Computed values

Si3GeCSn (Cm); PET-OMat-S (machine-learned potential); Voigt–Reuss–Hill shear modulus: 38.12 GPa; modulus of elasticity (Hill average): 99.11 GPa; Γ-point frequency of the computational cell's topmost phonon branch: 692.2 1/cm; Poisson's ratio (Voigt–Reuss–Hill average): 0.300; empirically estimated Vickers hardness: 5.756 GPa; polycrystalline longitudinal elastic wave velocity vl: 5.673 km s⁻¹